DFT results

FeLiN (space group P63mc, #186), (11-20) face, 4.4 Å film
functional: GGA-PBEsol
remark: doubtful
work function φ: 3.67 eV

carbon (C), B on a lattice site in a sheet, 3.12% B
functional: LDA
work function φ: 5.48 eV

GeO4V (space group Cmmm, #65), (010) face, 9.7 Å film
functional: GGA-PBEsol
work function φ: 5.26 eV

FeHSe2 (space group Pnnm, #58), (010) face, 5.9 Å film
functional: GGA-PBE
work function φ: 4.76 eV